First-principles data

## low-density amorphous structure of InGaZnO4 at 5.53 grams per cubic centimetre, In atom (bonded to 5 O; 3.30 Å from the defect) at an O vacancy (charge 0; the missing O was bonded to 2 Ga and 3 Zn; nearest metals Zn at 1.7 Å, Ga at 1.7 Å, Ga at 2.3 Å, Zn at 2.4 Å and Zn at 2.5 Å)
HSE06 on r²SCAN geometries results
remark: such values missed their lab check, which had only other elements; a learned potential made the glass
quadrupole coupling constant C_Q of ¹¹⁵In: 172 MHz

## indium gallium oxide (amorphous, 1 In per 1 Ga), In atom (bonded to 6 O at 2.12 to 2.37 Å), defect-free, melt-quenched sample 4
r²SCAN with semicore states results
remark: such values missed their lab check, which had only other elements; a learned potential made the glass
quadrupole coupling constant C_Q of ¹¹⁵In: -187 MHz

## amorphous In2O3 (a-In2O3), In atom (bonded to 5 O at 2.09 to 2.32 Å), defect-free, melt-quenched sample 2
HSE06 on r²SCAN geometries results
remark: such values missed their lab check, which had only other elements; a learned potential made the glass
quadrupole coupling constant C_Q of ¹¹⁵In: 253 MHz

## a-In–Ga–Zn–O with cation ratio In:Ga:Zn = 4:1:1, In atom (bonded to 5 O; 3.51 Å from the defect) at an O vacancy (charge 0; the missing O was bonded to 2 In, 1 Ga and 1 Zn; nearest metals Ga at 1.3 Å, In at 2.0 Å, In at 2.4 Å, Zn at 2.5 Å and In at 3.5 Å)
r2SCAN results
remark: such values missed their lab check, which had only other elements; a learned potential made the glass
quadrupole coupling constant C_Q of ¹¹⁵In: -189 MHz
asymmetry η_Q of the quadrupole coupling tensor: 0.52

## amorphous In-Ga-Zn oxide (In:Ga:Zn = 3:1:1), In atom (bonded to 5 O and 1 H; to 6 O without the defect; 1.94 Å from the defect) at interstitial H (charge -1; as H on metal; nearest metals Zn at 1.7 Å, In at 1.9 Å, In at 3.0 Å, In at 3.3 Å and Ga at 3.4 Å)
r2SCAN results
remark: such values missed their lab check, which had only other elements; a learned potential made the glass; usually not the lowest form at this charge; the sign means little, as η is near 1
quadrupole coupling constant C_Q of ¹¹⁵In: 191 MHz
asymmetry η_Q of the quadrupole coupling tensor: 0.99

## a-In–Ga–Zn–O with cation ratio In:Ga:Zn = 2:1:1, In atom (bonded to 6 O; 2.54 Å from the defect) at interstitial H (charge +1; as a hydroxyl; nearest metals Ga at 2.4 Å, In at 2.5 Å, Zn at 2.6 Å, In at 2.6 Å and Zn at 3.0 Å)
LAK on r²SCAN geometries results
remark: such values missed their lab check, which had only other elements; a learned potential made the glass; the sign means little, as η is near 1
quadrupole coupling constant C_Q of ¹¹⁵In: -208 MHz

## amorphous In-Ga-Zn oxide (In:Ga:Zn = 3:1:2), In atom (bonded to 5 O; to 6 O without the defect; 2.06 Å from the defect) at an O vacancy (charge +2; the missing O was bonded to 2 In, 1 Ga and 1 Zn; nearest metals In at 2.1 Å, In at 2.3 Å, Ga at 2.4 Å, Zn at 2.9 Å and Ga at 3.3 Å)
LAK on r²SCAN geometries results
remark: such values missed their lab check, which had only other elements; a learned potential made the glass; includes a lasting rearrangement of the glass
quadrupole coupling constant C_Q of ¹¹⁵In: 220 MHz

## a-In–Ga–Zn–O with cation ratio In:Ga:Zn = 4:2:3, In atom (bonded to 5 O at 2.06 to 2.29 Å), defect-free, melt-quenched sample 5
r2SCAN results
remark: such values missed their lab check, which had only other elements; a learned potential made the glass
quadrupole coupling constant C_Q of ¹¹⁵In: -105 MHz
asymmetry η_Q of the quadrupole coupling tensor: 0.21